DFT results

Calculations on Sc2VFeO6 (space group P21/c) with MACE-MPA-0 (machine-learned potential) yield a volume of 10.8 Å³/atom.